HSE06 on r2SCAN geometries run on InGaZnO₄ in the amorphous phase, O atom (bonded to 3 Ga; 3.52 Å from the defect) at an O vacancy holding one H (charge -1; as H on metal; the missing O was bonded to 2 Ga and 1 Zn; nearest metals Zn at 1.6 Å, Ga at 1.8 Å, Ga at 1.9 Å, Zn at 3.2 Å and In at 3.3 Å) (remark: such values missed their lab check; a learned potential made the glass; it may ionize in a larger cell; metals trap two of the electrons, and in HSE06 such forms are almost never as stable as charge +1) finished: ¹⁷O quadrupole coupling constant (C_Q) = 5.85 MHz